| compound | space group | case | theory | remark | electron affinity (EA) [eV] |
|---|---|---|---|---|---|
| Mg2CdS2Se | Cmc21 | (010) surface, 3.6 Å film | HISS | - | 2.73 |
| InGaS3 | Cmc21 | sheet, 1 layer | r²SCAN+D3(BJ) | - | 4.44 |
| Pb₂SnSSe₂(11-20) | P-3m1, #164 | 4.2-Å-thick slab | r2SCAN | - | 3.18 |
| Sn₂SSe₃ | Pmn2₁, #31 | sheet, number of layers: 2 | HSEsol | doubtful | 5.14 |
| KNa2CrO4 | I-42m | (100) surface, 11.5 Å film | HISS | - | 3.40 |
| CsRbPtC₂(11-20) | P3m1, #156 | 5.5-Å-thick slab | PBEsol | - | 0.61 |
| PbSnS2 | Pmmn | (100) surface, 4.1 Å film | PBEsol | - | 3.33 |
| MgSiPAs(010) | Cc, #9 | 12.4-Å-thick slab | HSE06 | - | 4.09 |
| ZrTi₂Se₆ | - | sheet | HSE06 | - | 5.17 |
| KTe(11-20) | P6₃/mmc, #194 | 5.6-Å-thick slab | PBEsol | - | 2.08 |
| CaAl₂Te₄(100) | P4/nbm, #125 | 12.0-Å-thick slab | r²SCAN+D4 | - | 3.79 |
| Na3TaS4 | I-42m | (100) surface, 9.2 Å film | HISS | - | 3.54 |